- RuO2 adsorbed on Al/Ru-terminated RuAl(110): rev-vdW-DF2 ΔE_ZPE upon adsorption 0.05 eV, Bader charge on the adsorbate (net) -2.47 e, adsorption-induced work function change at a coverage of one adsorbate per 1.01 nm² 0.01 eV, top harmonic vibrational frequency of the adsorbed species 489 cm-1
- cyclo[C(CH3)(SiCl3)CHCHCHCH] adsorbate on the Sc/Si-terminated (010) surface of ScSi (axis setting c < a < b): rev-vdW-DF2 (remark: some starts fell apart, so it may be short-lived) ΔE_ZPE upon adsorption -0.07 eV, Bader charge on the adsorbate (net) -1.33 e, adsorption-induced work function change at a coverage of one adsorbate per 1.6 nm² 0.34 eV, top harmonic vibrational frequency of the adsorbed species 3103 cm-1
- Al(N,N'-diisopropylacetamidinate)(CH3)2 adsorbed on Al-terminated Ni2Al3(10-11), iPr-amd: N,N'-diisopropylacetamidinate: rev-vdW-DF2 (remark: some starts fell apart, so it may be short-lived) ΔE_ZPE upon adsorption -0.01 eV, Bader charge on the adsorbate (net) -1.74 e, adsorption-induced work function change at a coverage of one adsorbate per 1.93 nm² -0.34 eV, top harmonic vibrational frequency of the adsorbed species 3025 cm-1
- SiF3N(CH3)2/ZrSi2(021) (c < a < b setting, Si-terminated): rev-vdW-DF2 ΔE_ZPE upon adsorption 0.02 eV, Bader charge on the adsorbate (net) -0.03 e, adsorption-induced work function change at a coverage of one adsorbate per 0.92 nm² -0.41 eV, top harmonic vibrational frequency of the adsorbed species 3022 cm-1
- MoBr3/MoSi2(10-11) (hexagonal phase, Si termination): rev-vdW-DF2 (remark: the surface itself rearranges; some starts fell apart, so it may be short-lived) ΔE_ZPE upon adsorption 0.03 eV, Bader charge on the adsorbate (net) -0.97 e, adsorption-induced work function change at a coverage of one adsorbate per 1.07 nm² 0.40 eV, top harmonic vibrational frequency of the adsorbed species 268 cm-1
- adsorbed O2 on Si–Ti-terminated C54-TiSi2(131) (lattice constants ordered a < b < c): rev-vdW-DF2 (remark: some starts fell apart, so it may be short-lived) ΔE_ZPE upon adsorption 0.05 eV, Bader charge on the adsorbate (net) -1.34 e, adsorption-induced work function change at a coverage of one adsorbate per 1.11 nm² 0.52 eV, top harmonic vibrational frequency of the adsorbed species 766 cm-1
- SiClF3 adsorbed on Si-terminated HfSi(210) (axes b < c < a): rev-vdW-DF2 ΔE_ZPE upon adsorption 0.02 eV, Bader charge on the adsorbate (net) -0.08 e, adsorption-induced work function change at a coverage of one adsorbate per 1.07 nm² -0.31 eV, top harmonic vibrational frequency of the adsorbed species 975 cm-1
- HfCp2Cl2 adsorbed on Hf/N-terminated HfN(100): rev-vdW-DF2 ΔE_ZPE upon adsorption -0.04 eV, Bader charge on the adsorbate (net) -0.77 e, adsorption-induced work function change at a coverage of one adsorbate per 1.54 nm² -0.09 eV, top harmonic vibrational frequency of the adsorbed species 3171 cm-1
- SiCl4 adsorbed on Rh(100): rev-vdW-DF2 ΔE_ZPE upon adsorption 0.01 eV, Bader charge on the adsorbate (net) 0.01 e, adsorption-induced work function change at a coverage of one adsorbate per 1.16 nm² -0.73 eV, top harmonic vibrational frequency of the adsorbed species 592 cm-1